Calculated properties

When the isolated neutral Pd–I diatomic system (zero of energy at infinitely separated atoms, lowest electronic state obtained) is calculated with scalar-relativistic Hartree-Fock (remark: not checked against measurements), the E_int at R = 1.4 Å is 47.66 eV, the E_int at R = 1.5 Å is 30.72 eV, the E_int at R = 1.6 Å is 19.58 eV, the E_int at R = 1.8 Å is 7.459 eV, the E_int at R = 2 Å is 2.101 eV and the E_int at R = 2.2 Å is -0.482 eV.

We ran ωB97M(2)//PBE0-D3(BJ) on the gas-phase reaction ScCp2(OiPr) → ScCp2 + OiPr (remark: not checked against measurements) and found that its reaction enthalpy for bond cleavage at 298 K is 460.3 kJ/mol.

When an O atom (bonded to 1 In, 1 Ga and 1 Zn; 3.13 Å from the defect) at an O vacancy (charge 0; the missing O was bonded to 1 In, 1 Ga and 2 Zn; nearest metals Zn at 1.6 Å, Ga at 1.8 Å, Zn at 1.8 Å, In at 2.9 Å and Zn at 3.4 Å) in amorphous In-Ga-Zn oxide (In:Ga:Zn = 2:1:2) is calculated with LAK on r²SCAN geometries (remark: such values missed their lab check; a learned potential made the glass), the NQCC C_Q for ¹⁷O is 4.20 MHz.

When zinc blende GaN with Ca on 4.17% of the cation sites and Hf on 4.17% of the cation sites (stress-free, one quasi-random Ga44Ca2Hf2N48 cell) is calculated with r²SCAN+rVV10, the average volume per cation is 23.37 Å^3.

When hexafluorobutadiene adsorbed on bare NiSi(010), in the setting Pnma, whose b is the shortest axis (molecularly adsorbed at 0.89 per nm²) is calculated with r²SCAN+rVV10 (remark: not checked against measurements; the thin slab distorts; the surface is metastable, as it has a lower form; at best metastable, as a reacted form is lower in r2SCAN+rVV10), the adsorbate binding energy Eb (more negative = stronger binding) is -2.75 eV.

We ran DD-RSH-CAM on Mo in an interstitial position in CuAu-I GaAlAs2 (ordered alloy) (remark: a lower state may be missing; this method missed its lab check) and found that its max. stable charge state q is 2 e and its q_min (lowest stable charge state) is 0.00 e.

We ran DFT-r2SCAN on an O atom (neighbours In at 2.06 Å (which has 6 O), In at 2.06 Å (6 O), In at 2.10 Å (6 O)) in In2O3 in the amorphous phase (sample 3, generated by quenching, no defect introduced) (remark: not checked against measurements; a learned potential made the glass) and found that its initial-state O 1s core-level shift (CLS) from the mean O binding energy in the defect-free film is -0.60 eV.

We ran ωB97M-V//ωB97X-D3(BJ) on the gas-phase ion-pair process e⁻ + YBr2(NH2) → YBr2⁺ + NH2⁻ + e⁻ (remark: not checked against measurements) and found that its 0 K thermochemical limit for the reaction is 10.27 eV.

When the gas-phase reaction AlH2I → AlI + H2 is calculated with rev-vdW-DF2//PBE0-D3(BJ) (remark: the same calculation in ωB97M-V missed its lab check on main-group barriers), the activation enthalpy at 298 K (one step) is 260.9 kJ/mol.

When Cl occupying the oxygen site in amorphous 1:1:2 In-Ga-Zn oxide (O site, original bond lengths 1.97 Å (Zn) and 2.12, 2.17, 2.30 Å (In), Fermi energy at the CBM, relative to ½Cl2 and ½O2) is calculated with HSE06 (relaxed in HSE06) (remark: a learned potential made the glass; not checked against measurements; one site in one model; includes a lasting rearrangement of the glass), the formation energy in charge state +1 is 2.10 eV.

We ran scalar-relativistic r²SCAN on the isolated neutral O–Bi diatomic system (Φ = V/VC, with VC the bare-nucleus Coulomb repulsion, lowest electronic state found) (remark: not checked against measurements) and found that its φ(r = 0.5 Å) is 0.0557, its φ(r = 0.6 Å) is 0.0375, its φ(r = 0.7 Å) is 0.0257 and its φ(r = 0.8 Å) is 0.0178.

We ran harmonic transition-state theory on r²SCAN+rVV10//rev-vdW-DF2 on the conversion of adsorbed Ru(acac)3 and adsorbed atomic oxygen into adsorbed Ru(CH3C(O)CHC(CH2)O)(acac)2 and adsorbed OH on Ru(0001) (acac: acetylacetonate) (remark: the same calculation in rev-vdW-DF2 missed its lab check on barriers; close to its periodic image, so may depend on the cell's size; the barrier may be too low, as DFT didn't follow the whole path) and found that its 300 °C reverse rate constant per site at unit coverages, log10(k/s⁻¹) is -10.4.

When an unsupported (111) nanosheet comprising 3 cationic layers of m-HfO2 (P21/c) (each surface carrying 4 added H2O per 49 Å²) is calculated with r²SCAN+rVV10 (remark: not checked against measurements; sensitive to the arrangement of H; the k-mesh can miss a band edge), the average bulk-based EA of the two surfaces is 1.73 eV.

When polar orthorhombic ZrO2 (space group 29) with cation-site Ba at 3.12% and compensating O vacancies on 1.56% of the O sublattice (0 GPa, Zr31BaO63 quasirandom supercell, single configuration) is calculated with DFT-HSE06, the one third of the trace of the static dielectric tensor at fixed strain is 25.3, the ε11^S (static, a = long axis) is 21.7, the static dielectric tensor component ε22 at constant strain is 26.5 and the static relative permittivity εr along the polar c-axis at constant strain is 27.6.

When a supported Al_4 cluster on bare TiN(111), Ti-terminated (no chemical reaction with the support) is calculated with r²SCAN+rVV10 (remark: this method missed its lab check; a larger cell may hold a lower, longer shape; the slab's magnetism may be an artefact), the energy of the heaped or upright form less the flat-lying form is 1.46 eV.

We ran r²SCAN ΔSCF on r²SCAN+rVV10 geometries on a Cl atom (bonded to Al and 2 Ru of the surface) of reacted AlMeCl2 (split into CH3AlCl (on Ru) and Cl (on Al and Ru)) on bare, unpassivated (110) RuAl (areal coverage of 1.00 per square nanometer) (remark: not checked against measurements; other products may be lower) and found that its core-level Cl 2p3/2 binding-energy shift (relative to Cl bonded to Al in gaseous AlMeCl2, after adding the adsorbate-free surface's work function) is -2.29 eV, its initial-state part of the Cl 2p3/2 shift (relative to Cl bonded to Al in gaseous AlMeCl2, after adding the adsorbate-free surface's work function) is 1.10 eV and its final-state (screening) part of the Cl 2p3/2 shift (relative to Cl bonded to Al in gaseous AlMeCl2, after adding the adsorbate-free surface's work function) is -3.39 eV.